Simulation summary

[r2SCAN] W5Si3 (C2/c), hafnium atom occupying a tungsten lattice site (Hf_{W}) (15-fold site), 1 of 20 replaced: density of states within about 0.4 eV of the Fermi level = 0.483 states/eV per atom
[HSE06] SnGe11 (P1), As substituting for Ge (site 9 of 11), 1 in 33: density of states within about 0.4 eV of the Fermi level = 0.138 states/eV per atom
[WC] L12 Ni3Ge (Pm-3m), molybdenum atom occupying a germanium lattice site (Mo_{Ge}), Mo doping level: 25%: density of states within about 0.4 eV of the Fermi level = 0.710 states/eV per atom
[rev-vdW-DF2] WTaGe (P31m), zirconium atom occupying a tantalum lattice site (Zr_{Ta}), 1 of 9 replaced: density of states within about 0.4 eV of the Fermi level = 0.463 states/eV per atom
[r2SCAN] Ir3Si (I4/mcm), gallium atom occupying an iridium lattice site (Ga_{Ir}) (13-fold site), 1 of 24 replaced: density of states within about 0.4 eV of the Fermi level = 0.500 states/eV per atom
[PBEsol] SnCe3S8 (Pm-3m): density of states within about 0.4 eV of the Fermi level = 0.672 states/eV per atom
[HSE06] Cu4ZrMg (F-43m): density of states within about 0.4 eV of the Fermi level = 0.362 states/eV per atom
[optB88-vdW] SnPd2Sc2 (P4/mbm), lead atom occupying a tin lattice site (Pb_{Sn}), 1 of 6 replaced: density of states within about 0.4 eV of the Fermi level = 0.594 states/eV per atom
[r2SCAN] L1₁-ordered CuPt, chromium atom occupying a copper lattice site (Cr_{Cu}), 1 of 16 replaced: density of states within about 0.4 eV of the Fermi level = 0.514 states/eV per atom, spin polarisation near the Fermi level = 9.56 %, largest spin moment on one atom = 3.315 μB
[LDA] C15 ZrFe2 (Fd-3m), neutral Zr vacancy, 24-atom cell: density of states within about 0.4 eV of the Fermi level = 1.057 states/eV per atom, spin polarisation near the Fermi level = -9.82 %, net spin moment of the cell = 23.57 μB, largest spin moment on one atom = 1.869 μB
[r2SCAN] PtMg11Sr (P-1): density of states within about 0.4 eV of the Fermi level = 0.465 states/eV per atom
[HSE06] NiHf3Si3 (C2/m), gallium atom occupying a silicon lattice site (Ga_{Si}) (next to 7 Hf, 1 Ni and 1 Si), 1 of 18 replaced: density of states within about 0.4 eV of the Fermi level = 0.328 states/eV per atom
[HSE06] MoV4Ta5 (Cm): density of states within about 0.4 eV of the Fermi level = 0.982 states/eV per atom, energy of mixing from V9Mo and Ta9Mo in the C2/m structure = 12.30 meV/atom
[r2SCAN+SOC] Ga8Pt6Si (R-3): density of states within about 0.4 eV of the Fermi level = 0.210 states/eV per atom
[MS-PBEl] Co2La4Mg3 (P2/m), neutral vacant lanthanum site (Va_{La}) (15-fold site), supercell of 36 atoms: density of states within about 0.4 eV of the Fermi level = 0.870 states/eV per atom
[HSE06] D022 TaPd3 (I4/mmm): density of states within about 0.4 eV of the Fermi level = 0.280 states/eV per atom
[PBEsol] AuTi4SiN2 (P-6m2), neutral antisite nitrogen on the silicon sublattice (N_{Si}), supercell of 32 atoms: density of states within about 0.4 eV of the Fermi level = 0.481 states/eV per atom
[LDA] LaYRu4 (F-43m), Pt substituting for Ru, 1 in 16: density of states within about 0.4 eV of the Fermi level = 1.272 states/eV per atom
[r2SCAN] Ga2Mg5 (C2/c): density of states within about 0.4 eV of the Fermi level = 0.309 states/eV per atom
[HISS] BaTiH4 (R-3m), neutral H vacancy (9-fold site), 42-atom cell (remark: doubtful: the cells may differ in a second way, such as a distortion that only some of them made, so their differences needn't come from the stated change): density of states within about 0.4 eV of the Fermi level = 0.215 states/eV per atom
[optB88-vdW] SnSi6C (P3m1) (remark: doubtful): density of states within about 0.4 eV of the Fermi level = 0.150 states/eV per atom
[PBEsol] Al5Ru6Ti (I4/mmm), neutral antisite aluminum on the ruthenium sublattice (Al_{Ru}) (next to 6 Al and 2 Ti), supercell of 24 atoms (remark: doubtful): density of states within about 0.4 eV of the Fermi level = 0.516 states/eV per atom
[LDA] Cr2WV (P4/mmm), hafnium atom occupying a tungsten lattice site (Hf_{W}), 1 of 8 replaced (remark: doubtful: the average over energy may be far from the value at the Fermi level itself, and can even change the other way): density of states within about 0.4 eV of the Fermi level = 0.716 states/eV per atom
[r2SCAN+SOC] Sc4NS (C2/m), carbon atom occupying a sulfur lattice site (C_{S}), 1 of 6 replaced: density of states within about 0.4 eV of the Fermi level = 0.628 states/eV per atom